BEEF-vdW against the same mixture relaxed again gives TiTa3N6 in C2 (compare: mixture) an E(compound) − E(competing-phase mixture) in BEEF-vdW of 58 meV per atom.
r2SCAN predicts that Sn4Pd3Fe2Ti3Hf in P42mc, tetragonal has a modulus of elasticity in shear of 58 GPa and an elastic modulus (E) of 151 GPa.